Crystal & Space group & System & Functional & Remark & Result \\
\hline
Ca2MgSe3 & Immm & Se-site P (site 2 of 2), 1 in 15 & PBEsol & - & calculated widest band gap in the vicinity of the Fermi level 1.948 eV; calculated HOMO-LUMO energy gap ΔEHL 0.000 eV \\
GaIr6Ru & P4/mmm & Ga-site Hg, 1 in 4 & SCAN+rVV10 & doubtful: it includes the strain energy of another functional's geometry & energy of substitution 3.0 eV \\
AgIrScZr (110) & F-43m & 4.7 Å film & PET-MAD-S 1.6 (machine-learned potential) & - & γ_surf 1.3 J m⁻² \\
AgGaPd2 & P4/mmm & - & HSE06 & doubtful: it includes the strain energy of another functional's geometry & formation energy per atom -0.6 eV atom⁻¹ \\